crystal & space group & system & functional & remark & result \\
\hline
Ca2PdIn & P4/mmm & (110) surface, 9.9 Å film & WC & - & near-Fermi-level density of states (DOS, window half-width ≈ 0.2 eV) 0.499 states/eV per atom \\
Y7Pt3 & P63mc & neutral H interstitial, 40-atom cell, Pt-rich & PET-OMAD-S (machine-learned potential) & - & E$_f$ -1.01 eV \\
InPd$_2$Hf & - & thin (110)-oriented layer, ~10 Å thick, outermost In replaced by Al & GGA-PBEsol & - & near-Fermi-level density of states (DOS, window half-width ≈ 0.2 eV) 0.554 states/eV per atom \\
MoV$_3$ & Immm, orthorhombic & (010) slab, 12.8 Å thick film & HSE & - & near-Fermi-level density of states (DOS, window half-width ≈ 0.2 eV) 1.017 states/eV per atom \\
Al$_5$Ga$_3$N$_4$P$_4$ & Pm, monoclinic & neutral P monovacancy (V$_{P}$) (site 1 of 4), 32-atom simulation cell & GGA-PBEsol & doubtful & total magnetization of the cell 0.496 Bohr magnetons; maximum site-projected spin moment 0.050 Bohr magnetons \\
Pt8PdCu2 & C2/m & (001) surface, 11.8 Å film & r²SCAN+rVV10 & - & near-Fermi-level density of states (DOS, window half-width ≈ 0.2 eV) 1.162 states/eV per atom \\
L10 IrNb & - & Cd substitutional on Nb (Cd$_{Nb}$), substituted fraction x = 1/16 & GGA-PBEsol & - & substitution energy E$_{sub}$ 1.57 eV \\
Sc$_5$CSe$_4$ & I4/m, tetragonal & I substitutional on Se (I$_{Se}$), substituted fraction x = 1/12 & r²SCAN & - & lattice constant a 8.535 Å; c lattice constant 5.337 Å; average distance from the dopant site to its 6 nearest neighbors 2.939 Å; volume change per atom 2.149 % \\